DFT (r2SCAN) run on rhombohedral Ni5Ba6O15 (space group R32, no. 155), Ni-site Ge (site 3 of 3), 1 in 5 finished: calculated widest gap near the Fermi level = 0.854 eV, calculated gap between filled and empty levels = 0.854 eV
revM06 run on triclinic Ga5In2Sb7 (space group P1, no. 1) finished: calculated widest gap near the Fermi level = 1.910 eV, calculated gap between filled and empty levels = 1.910 eV
DFT (LDA) run on cubic SnCa6O8 (space group Fm-3m, no. 225), Sn-site Bi, 1 in 4 finished: calculated widest gap near the Fermi level = 1.903 eV, calculated gap between filled and empty levels = 0.115 eV
SCAN run on double perovskite strontium aluminum tantalate finished: calculated widest gap near the Fermi level = 4.068 eV, calculated gap between filled and empty levels = 4.068 eV